Simulation summary

Formula	Space group	Theory	Magnetic moment [μ_B/atom]
InAgCoMg	P-42m	r2SCAN meta-GGA	0.4